Calculated properties

- Si (silicon) [Fd-3m, no. 227], substitutional Pb on the Si site at the 90° Shockley partial dislocation, Burgers vector 1/6⟨112⟩, line along ⟨110⟩, glide plane (111), core structure: glide set, with the double-period reconstruction, one defect per 15.4 Å of line: DFT (r2SCAN) (remark: this method missed its lab check) defect–dislocation interaction energy at defect charge q = 0, with attraction counted as positive 0.62 eV
- SiC [P63mc], As on Si's site at the C core of the basal 30° Shockley partial, 4H polytype, Burgers vector 1/3⟨1-100⟩, line along ⟨11-20⟩, glide plane (0001), core structure: glide set, with its core atoms paired along the line, one defect per 12.3 Å of line: HSE06 on r²SCAN geometries (remark: the same calculation in r2SCAN missed its lab check in Si) defect–dislocation interaction energy at defect charge q = +1, with attraction counted as positive 0.23 eV